Calculated properties

According to PBEsol, a silver-for-titanium substitution (7-fold site) in monoclinic titanium boride Ti3B4 [C2/m] (1 in 15) has a substitution energy E_sub of 3.3 eV.
At the PBEsol level, the (100) face of tetragonal hafnium gold nitride HfAuN [I4/mmm] (7.7 Å film) shows a surface energy σ of 1.6 J m-2.
At the PBEsol level, monoclinic potassium ruthenium lead oxide KRuPb2O6 [P2_1/c] shows a net magnetic moment μ of 0.1 μ_B/atom.
According to HSE03, the (110) face of tetragonal Ti-Ir-Cu compound Ti4IrCu [P4/mmm] (6.4 Å film) has a calculated energy gap of 0.0 eV.
At the WC level, the (0001) face of rhombohedral Rh-Al compound Rh3Al4 [R-3m] (20.2 Å film) shows a density of states N(E) averaged over approximately E_F ± 0.2 eV of 0.464 states/eV per atom.
At the rVV10 level, a neutral helium interstitial defect in hexagonal tantalum chromium selenide Ta3CrSe8 [P-6m2] (36-atom cell) (remark: not the ground state) shows a density of states N(E) averaged over approximately E_F ± 0.4 eV of 0.644 states/eV per atom, a spin polarisation near the Fermi level of 12.02 %, a net spin magnetization integrated over the cell of 6.631 μB and a largest local spin magnetic moment μ_spin of 2.282 μB.
At the r²SCAN level, a neutral hafnium vacancy defect (site 4 of 4) in trigonal C1 Hf4 N5 Ti2 [P3m1] (48-atom cell, from the pure elements) shows a formation enthalpy of 5.1 eV.
According to optPBE-vdW, the (100) surface of Ba7GaBi2O2 [I4/mmm] (7.9 Å film) (remark: doubtful: it includes the strain energy of another functional's geometry) has a surface energy σ of 0.6 J m-2.
According to PET-OMat-S (machine-learned potential), Sn2GeSi [Ama2] has a volume per atom of 29 Å³/atom.
According to PBEsol, triclinic ordered Rb4Si0.5Ge0.5O4 [P1] has a formation energy of -1.9 eV per atom.
According to HSE06, a scandium-for-zinc substitution in LN-type zinc metastannate (1 in 8) (remark: doubtful: it includes the strain energy of another functional's geometry) has a substitution energy E_sub of -3.9 eV.
At the r2SCAN+SOC level, tetragonal Ta-W-Mo compound Ta3W4Mo [P4/mmm] shows a calculated energy gap of 0.0 eV.